First-principles data

- trigonal Sn5Ge5Si2 in P3m1, Pb-on-Ge substitution (Pb_{Ge}) (site 1 of 5), substitution level 1/15: PBEsol+D3(BJ) (remark: doubtful: it includes the strain energy of another functional's geometry) substitution energy E_sub 0.8 eV
- rhombohedral PtNi3GeSi3 in R3, Pd-on-Pt substitution (Pd_{Pt}), substitution level 1/4: OFR2 (remark: doubtful: it includes the strain energy of another functional's geometry) substitution energy E_sub 0.0 eV